First-principles data

C2SiGe5 [Pm] | hybrid DFT (HSE06) (remark: doubtful: it includes the strain energy of another functional's geometry) | mixing energy relative to CSi₃ and CGe₃ in the Pmmn structure 2.275 meV/atom